Computed values

Formula	Space group	Case	Method	Remark	Result
GdCu2In	Fm-3m	(110) surface, 9.3 Å film	PBEsol+U	doubtful: it includes the strain energy of another functional's geometry	γ_surf 1.32 J m-2
MgRh5Zn4	P4/mmm	(110) surface, 8.5 Å thin film	DFT-PBEsol	-	electron work function 4.76 eV
K2Li2SeTe	P4mm	Sb on the Te site, substitution level 1/4	HISS	-	computed largest Eg near the Fermi energy 2.115 eV; computed energy gap between occupied and unoccupied states 0.000 eV; total magnetic moment per cell 1 μB; maximum local spin moment 0.433 μB
Zr2ZnN	R-3m	(11-20) surface, 9.8 Å thin film	DFT-HSE06	-	electron work function 3.19 eV
Pt5Cu4	I4/mmm	-	DFT-r2SCAN	-	E_form -0.12 eV per atom
Ti2RuNiGe2	Pmn21	(110) surface, 9.7 Å thin film	DFT-HSE06	doubtful: it includes the strain energy of another functional's geometry	γ_surf 1.99 J m-2
InGaB2P4	Amm2	Hf on the In site, substitution level 1/4	DFT (LDA)	-	computed largest Eg near the Fermi energy 0.238 eV; computed energy gap between occupied and unoccupied states 0.000 eV
Co3Pt2Cu7	P2/m	-	MACE-MPA-0 (machine-learned potential)	-	shear sound speed (polycrystalline) 2.341 km s⁻¹; θD from elastic constants 337.2 K
TaW2SnS8	-	neutral S vacancy (next to 2 Sn and 1 W) in a sheet, relative to the pure elements, supercell of 36 atoms	DFT-r2SCAN	doubtful: it includes the strain energy of another functional's geometry	energy of formation 0.68 eV
Ga2Al2NP3	R3m	neutral N vacancy, 32-atom cell	DFT-r2SCAN	-	largest host-atom relaxation distance 0.769 Å
W2IrRh	I4/mmm	(100) surface, 3.9 Å film	DFT-HSE06	-	mean density of states in a window of roughly ±0.2 eV centred on EF 0.570 states/eV per atom
CsSbF4 (cesium tetrafluoroantimonate(III))	C2	(100) surface, 7.5 Å thin film	mBEEF	doubtful: it includes the strain energy of another functional's geometry	γ_surf 0.13 J m-2
PtSbAs	P21/c	(110) surface, 8.8 Å film	BEEF-vdW	-	mean density of states in a window of roughly ±0.2 eV centred on EF 0.369 states/eV per atom
In3AlAs2Sb2	Fmm2	neutral As antisite on the Al site, calculated in a cell of 32 atoms	DFT-r2SCAN	-	mean outward displacement of first-shell atoms from the defect site 0.109 Å; largest host-atom relaxation distance 0.221 Å
Fe3Co	P4/nmm	(100) surface, 7.0 Å thin film	DFT-HSE06	doubtful: it includes the strain energy of another functional's geometry	γ_surf 2.35 J m-2
Sc3Zn4Al2	C2/m	(001) surface, 14.5 Å thin film	DFT-PBEsol	-	electron work function 3.85 eV
RbTlIn2I4	P2/m	-	optB88-vdW	doubtful	harmonic mean of the directional hole effective masses 0.358 m0
Mg4ScZn5	P4/mmm	neutral Sc vacancy, relative to the pure elements, supercell of 40 atoms	DFT-HSE06	doubtful: it includes the strain energy of another functional's geometry	energy of formation 1.37 eV
MgAl2Te4	C2	-	DFT-r2SCAN	doubtful	CBM effective mass 0.60 m0
MgBe2Te3	Cc	(010) surface, 6.3 Å thin film	mBEEF	doubtful: it includes the strain energy of another functional's geometry	γ_surf 0.40 J m-2
SnGe	P-1	-	DFT (LDA)	-	mean density of states in a window of roughly ±0.4 eV centred on EF 0.088 states/eV per atom
SnZrNb2S8	P3m1	Al on the Sn site, substitution level 1/4	HSE06+D3(BJ)	-	mean density of states in a window of roughly ±0.4 eV centred on EF 0.344 states/eV per atom
WMo3Cu2Al10	Cmmm	neutral Cu vacancy, calculated in a cell of 32 atoms	rev-vdW-DF2	-	mean density of states in a window of roughly ±0.4 eV centred on EF 0.203 states/eV per atom
CaMg2S3	P-3m1	-	PET-MAD-S 1.6 (machine-learned potential)	-	E_form -1.95 eV per atom
Mn2SCl2	C2/m	-	PBEsol+DMFT	-	largest long-lived d-shell local moment in the paramagnetic state 4.831 μB; maximum equal-time d-shell moment 4.848 μB
Hf2SSe3	P3m1	neutral Se antisite on the S site, relative to the pure elements, supercell of 24 atoms	SevenNet-l3i5 (machine-learned potential)	doubtful: it includes the strain energy of another functional's geometry	energy of formation 0.41 eV
Ti2SiAs3	P-4m2	neutral As-on-Si antisite, 48-atom cell	DFT-HSE06	-	mean density of states in a window of roughly ±0.4 eV centred on EF 0.268 states/eV per atom
MnPdNiGa	I-4m2	(100) surface, 9.5 Å film	DFT-HSE06	-	computed E_gap 0.00 eV
Ca3Nb3Ir6AlZn2	F222	-	DFT-r2SCAN	-	ρ 9.890 g/cm3; nearest-neighbor distance averaged over all atoms 2.669 Å; a 5.858 Å; lattice parameter b 11.15 Å; length of lattice vector c 17.58 Å; avg. distance from Al to its 4 NNs 2.526 Å
MgPtAl5	P4/mmm	neutral Al antisite on the Mg site, relative to the pure elements, supercell of 28 atoms	DFT-r2SCAN	-	energy of formation 0.39 eV
BaPt2InSn	P21/m	-	r2SCAN+SOC	doubtful: it includes the strain energy of another functional's geometry	E_form -0.81 eV per atom
TaRu6Al5	Cmmm	neutral Ru vacancy (next to 6 Al, 6 Ru and 2 Ta), relative to the pure elements, supercell of 36 atoms	DFT-PBEsol	-	energy of formation 2.01 eV